Calculated properties

HSE06-D3(BJ)//r²SCAN+rVV10 gives the etch step (*C)CH3 → *CH + CH2(g) (CH2 leaving; once the site has reacted with 2 H2) on diamond(100)-(2×1) with 1 H per dimer carbon (2 per dimer) (1.01 nm² cell) (remark: its k-points omit Γ, so the gap may be too wide) a computed gap of the thin slab with its surface states (before the step) of 4.51 eV, a highest occupied level of the slab (before the step, relative to vacuum) of -4.98 eV and a lowest unoccupied level of the slab (before the step, relative to vacuum) of -0.47 eV.

r²SCAN predicts that Ga2O3 (space group R-3c) (corundum-type structure, in tension along [10-10], other stresses relaxed) has a transverse strain (perpendicular to the load and to [-12-10], at 12.5% tensile strain) of -0.1 %.

DD-r²SCAN predicts that a Mg substitutional on Al paired with a Mg substitutional on Al in θ-Al2O3 (space group C2/m) (in its lowest form at each charge) (remark: not checked against measurements) has a relaxation volume (charge 0) of 12.3 Å³.

transition-state theory with Eckart tunneling on PBE0-D3(BJ)//ωB97X-D3(BJ) predicts that the gas-phase oxidative addition NiCl2 + N2H4 → Ni(NH2)2Cl2 (remark: the same calculation in ωB97M-V missed its lab check on rates; spin-contaminated; needs a change of spin, so may be far slower; may be far slower at low pressure; the pair may be trapped as a complex) has a log10 of the rate constant in cm³ molecule⁻¹ s⁻¹ (100 °C, triplet path, high-pressure limit) of -24.9, a log10 of the rate constant in cm³ molecule⁻¹ s⁻¹ (200 °C, triplet path, high-pressure limit) of -22.2, a log10 of the rate constant in cm³ molecule⁻¹ s⁻¹ (300 °C, triplet path, high-pressure limit) of -20.4 and a log10 of the rate constant in cm³ molecule⁻¹ s⁻¹ (400 °C, triplet path, high-pressure limit) of -19.1.

GGA-PBEsol gives the band of the rock of CH3 bonded to Si (the highest in wavenumber of 3 such; 2 modes per cell) at the reacting site after the step O-H* + SiMe3(OEt) → O-SiMe2(OEt)* + CH4 on α-cristobalite SiO2(101) surface with 4.9 single silanol groups per nm² (1.6 nm² cell) (remark: not checked against measurements; the product may have lower forms) an infrared intensity (per cell, field normal to the surface) of 29 km/mol.

HSE gives a W substitutional on Hf paired with H at an interstitial site in HfZrO4 (space group Pc) (polar orthorhombic phase, Hf and Zr in alternate (001) planes, charge +1, spin 1, about C1 symmetry, nucleus: O with 1 H at 0.97 Å, 1 W at 2.13 Å, 1 Hf at 2.27 Å and 1 Zr at 2.36 Å, 2.13 Å from the atom with the most spin) a net p spin on the atom (in its PAW sphere) of 0.001 electrons.

TASK gives Sn replacing In near the interface of an amorphous HfO2 layer on amorphous In3GaZn2O8 (6.3 Å into the amorphous In3GaZn2O8 from interface 2, at a site bonded to 5 O) (remark: one site in one model; shallow levels aren't counted) a stable charge across the gap of amorphous In3GaZn2O8 of 1 e.

HISS predicts that C on O's site with added H near the interface of amorphous Al2O3 on bixbyite In2O3(001) (2.5 Å into the bixbyite In2O3 from interface 1) (remark: one site in one model; one charge is only metastable; the passivant doesn't stay bonded at the defect; includes a wider rearrangement of the stack; its depth differs with its charge; the same calculation in HSE06 missed its lab check) has a transition level above valence band of bixbyite In2O3 (+5/+4) of 3.70 eV and a transition level above valence band of bixbyite In2O3 (+3/+2) of 4.50 eV.

optB86b-vdW on r²SCAN geometries gives vacancy-mediated Cd diffusion in NbN (space group P-6m2) (on N's site, paired with a vacancy of N) (remark: not checked against measurements; a structure wasn't relaxed in its final electronic state) a solute-vacancy binding energy (positive if they attract) of 0.73 eV.

HSE gives an Al substitutional on Zr paired with a Ge substitutional on Zr in monoclinic ZrO2 (space group P21/c) (in its lowest form at each charge) (remark: not checked against measurements) a change in formation energy at a hydrostatic volume change of -1.5% (charge -3, Fermi level at the valence band top) of 137 meV, a change in formation energy at a hydrostatic volume change of +1.5% (charge -3, Fermi level at the valence band top) of -84 meV, a change in formation energy at -2% biaxial strain in the (001) plane (charge -3, Fermi level at the valence band top) of 196 meV, a change in formation energy at +2% biaxial strain in the (001) plane (charge -3, Fermi level at the valence band top) of -176 meV, a change in formation energy at -1% strain under uniaxial stress along [100] (charge -3, Fermi level at the valence band top) of 166 meV and a change in formation energy at +1% strain under uniaxial stress along [100] (charge -3, Fermi level at the valence band top) of -162 meV.

rev-vdW-DF2 predicts that the reaction Ru(PhEt)(chd)* → Ru(cyclo[CH2CHCHCHCHCH])(PhEt)* + H* on Ru(10-15) precovered with 5.9 NH per nm² (1.69 nm² cell, PhEt: ethylbenzene, chd: 1,3-cyclohexadiene) (remark: this method missed its lab check on clean surfaces' barriers; a bond is so stretched that an adsorbate may be little more than its pieces; the layer rearranges into a higher form than its reference, and a lower one may exist; an adsorbate's ring lies on the surface, and has nearly left its metal; it may split as it lands; the barrier may be far too high, as the path may not begin at the reactant's lowest pose; the search may have missed a lower arrangement of the layer; the barrier may be too low, as DFT didn't follow the whole path) has an activation barrier from the adsorbed reactant of 0.64 eV.

r²SCAN+rVV10 predicts that polar orthorhombic (Pca21) ZrO2 with Sc on 12.5% of the cation sites and compensating vacancies on 3.12% of the O sites ((111) film at 0% biaxial strain, one quasi-random Zr28Sc4O62 cell) (remark: not checked against measurements; the polar phase is strongly distorted) has a lattice constant a of 5.233 Å, a lattice constant b of 5.065 Å and a lattice constant c of 5.107 Å.

r²SCAN predicts that cubic BN (F-43m) with Sn on 3.12% of the B sites (2.7×10²¹ cm⁻³) (periodic array of neutral dopants, at the undoped r2SCAN lattice, no spin-orbit coupling) (remark: not checked against measurements) has a Fermi level above the conduction band edge (undoped host with as many electrons in rigid bands) of 0.741 eV and a density of states at the Fermi level (undoped host with as many electrons in rigid bands) of 5.8e+21 per eV per cm³.

optB88-vdW//rev-vdW-DF2 predicts that the reaction cyclo[CCCCHCHCH]* → CCHCHCHCC* on Si/Ti-terminated C54-TiSi2(131) (axes a < b < c) (remark: the same calculation in rev-vdW-DF2 missed its lab check) has an activation barrier from the adsorbed reactant of 1.26 eV.

HSE predicts that a Cu substitutional on Y in cubic Y2O3 (space group Ia-3) (charge +2, spin 1, on the Y site with 6 O at a mean 2.28 Å, about C1 symmetry, nucleus: O with 4 Y at 2.24 to 2.33 Å, 2.8 Å from the atom with the most spin) (remark: a lower, rearranged state exists) has a net p spin on the atom (in its PAW sphere) of 0.033 electrons.

r²SCAN ΔSCF on r²SCAN+rVV10 geometries predicts that a C atom (bonded to 3 H and N; one of 8 alike) of intact adsorbed Zr(NMe2)4 on bare W(110) (coverage 0.88 per nm²) (remark: not checked against measurements; at best metastable, as a reacted form is lower) has a core-level C 1s binding-energy shift (relative to C bonded to 3 H and N in gaseous Zr(NMe2)4, a mean over 8 such atoms, after adding the adsorbate-free surface's work function) of -0.43 eV, an initial-state part of the C 1s shift (relative to C bonded to 3 H and N in gaseous Zr(NMe2)4, a mean over 8 such atoms, after adding the adsorbate-free surface's work function) of 2.01 eV and a final-state (screening) part of the C 1s shift (relative to C bonded to 3 H and N in gaseous Zr(NMe2)4, a mean over 8 such atoms, after adding the adsorbate-free surface's work function) of -2.44 eV.

r²SCAN on HSE06 geometries gives Be on Al's site next to Be on Al's site in wurtzite AlN (space group P63mc) (charge -1, spin 1/2, about Cs symmetry, nucleus: Al with 4 N at 1.87 to 1.91 Å, 1.88 Å from the atom with the most spin, mean of 2 alike) (remark: the isotropic part lacks core polarization) an isotropic ²⁷Al hyperfine coupling a of -30.5 MHz and an axial ²⁷Al hyperfine coupling b (A∥ = a + 2b) of 0.80 MHz.

one-shot HSE06 on r²SCAN+rVV10 orbitals and geometries predicts that a freestanding anatase (I41/amd) TiO2 (101) slab with 6 cation layers (2×1 cell, bare, doped with 2 Sm for Ti and 1 O vacancy per 39 Å² cell, dopants in the middle layers) (remark: not checked against measurements; one-shot gaps come out too wide in this compound; the k-mesh can miss a band edge; 4f levels left out) has an electron affinity (face with the higher vacuum level) of 4.15 eV, an electron affinity (face with the lower vacuum level) of 3.82 eV and a computed band gap (counting any surface states) of 4.25 eV.

PBE0-D3(BJ)//ωB97X-D3(BJ) gives the gas-phase dissociative ionization e⁻ + Pt(MeCp)Me2(NH2) → Pt(MeCp)Me2 + NH2⁺ + 2 e⁻ (remark: not checked against measurements) a thermochemical threshold energy at 0 K of 13.16 eV.

r²SCAN predicts that Ga-substituted polar orthorhombic ZrO2 with Ga on 6.25% of cation sites and 1.56% of the O sites vacant to compensate it ((111) film at -1% biaxial strain, one quasi-random Zr30Ga2O63 cell, uniform polarization reversal with oxygen crossing the cation planes, through Pbcm) (remark: not checked against measurements; the polar phase is strongly distorted) has a switching barrier of 131.1 meV per formula unit, an energy of the reversed state relative to the start, with the dopants left in place of 9.2 meV per formula unit and a spontaneous polarization (half the charge switched along c) of 76.2 μC/cm².

HSE gives a W substitutional on In in InGaZnO4 (space group P2/m) (Ga and Zn ordered in rows, charge +2, spin 1/2, on the In site with 6 O at a mean 2.19 Å, about Ci symmetry) (remark: sensitive to the k-mesh) a net spin on all the Ga atoms of 0.01 electrons, a net spin on all the In atoms of 0.03 electrons, a net spin on all the O atoms of 0.19 electrons, a net spin on all the W atoms of 0.76 electrons and a net spin on all the Zn atoms of 0.00 electrons.

PBEsol + harmonic transition-state theory on rescaled r²SCAN geometries and vibrations predicts that interstitial F (F_i) diffusion in NbB2 (space group P6/mmm) (in the slowest direction, along [001]) (remark: not checked against measurements; the real crystal is probably full of vacancies, unlike this ideal one; most of the impurity would be trapped at vacancies, so a measured diffusivity would be lower) has a log10 of the diffusivity in m²/s (100 °C) of -20.6, a log10 of the diffusivity in m²/s (400 °C) of -13.9, a log10 of the diffusivity in m²/s (800 °C) of -10.9, an activation energy of diffusion (Arrhenius slope at 400 °C) of 1.11 eV and a log10 of the diffusion prefactor D0 in m²/s (400 °C) of -5.7.

r²SCAN ΔSCF on r²SCAN+rVV10 geometries predicts that a surface Ni atom (bonded to H and 9 Ni, and to Si of the adsorbate; 0.1 Å above the adsorbate-free surface's top heavy atom; one of 3 alike) beside the adsorbed product of the step SiH4 → SiH3* + H* on bare Ni(111) surface (coverage 1.20 per nm²) (remark: its lab check passed, but had no case like this; its calibration, in a metal, may not carry over; the product may have lower forms; about the mean of a spin-split line) has a core-level Ni 2p3/2 binding energy (from the Fermi level, calibrated to one measured line) of 852.58 eV.

HSE gives As on Ge's site next to interstitial H in rutile GeO2 (space group P42/mnm) (charge +1, spin 1/2, about C1 symmetry, nucleus: O with 2 Ge at 1.86 to 1.93 Å and 1 As at 1.91 Å, 1.91 Å from the atom with the most spin) (remark: this charge is never the stable one) a net p spin on the atom (in its PAW sphere) of 0.087 electrons.